Computed values

Calculations on neutral v_Nb in NbSSe3Ta in P3m1, trigonal (24-atom cell, from the pure elements) with PBE+D3(BJ) yield an E_f of 5.0 eV.

With MACE-MPA-0 (machine-learned potential), we obtain for a neutral La vacancy in LaGaTe3 in P3m1 (35-atom cell, from the pure elements) (remark: doubtful: it includes the strain energy of another functional's geometry) an E_f of 4.8 eV.

Calculations on neutral v_Sb (next to 2 Ga and 2 In) in GaIn3Sb4 in Amm2, orthorhombic (32-atom cell, from the pure elements) with r2SCAN (remark: doubtful: it includes the strain energy of another functional's geometry) yield an E_f of 2.8 eV.

Calculations on neutral v_Si (4-fold site) in CGeSi2 in Pmn2_1, orthorhombic (32-atom cell, from the pure elements) with PET-MAD-S 1.6 (machine-learned potential) yield an E_f of -0.2 eV.

With MACE-MPA-0 (machine-learned potential), we obtain for neutral O_i in θ-tantalum(III) nitride (36-atom cell, N-rich) an E_f of 0.5 eV.

Calculations on a neutral Ga vacancy (site 1 of 2) in CaGa4O7 in C2/c (24-atom cell, from the pure elements) with LDA (remark: doubtful: it includes the strain energy of another functional's geometry) yield an E_f of 10.5 eV.

Calculations on a neutral Al-on-As antisite (next to 4 In) in In2GaAl2As5 in Cm (30-atom cell, from the pure elements) with PBEsol (remark: doubtful) yield an E_f of 2.1 eV.

With r2SCAN, we obtain for neutral v_Te (next to 4 Cd) in Cd4MgSe3Te2 in Cm, monoclinic (30-atom cell, from the pure elements) an E_f of 2.7 eV.

Calculations on a neutral Ga-on-Se antisite (site 1 of 2) in gamma-GaSe in R3m (under +2% of biaxial strain in the (0001) plane, 28-atom cell, Se-rich) with PBE+D3(BJ) yield an E_f of 3.9 eV.

With PBEsol, we obtain for neutral Cd_Ga in spinel cadmium gallium oxide (28-atom cell, from the pure elements) (remark: doubtful) an E_f of 3.8 eV.

With SevenNet-0 (machine-learned potential), we obtain for a neutral Cu interstitial in Ga2S2Te in I41md (30-atom cell, from the pure elements) an E_f of 0.1 eV.

With PBE+D3(BJ), we obtain for a neutral Se-on-W antisite (next to 6 S) in W2Mo2S7Se in Cm (24-atom cell, from the pure elements) an E_f of 6.0 eV.